| Compound | Symmetry | System | Functional | Remark | Density of states within about 0.2 eV of the Fermi level [states/eV per atom] | Energy relative to the unstrained cell [meV/atom] |
|---|---|---|---|---|---|---|
| Cu2ZnSnO4 | P-3m1 | -1.6% equibiaxial strain in (0001) | PBEsol | doubtful | 0.445 | 3.207 |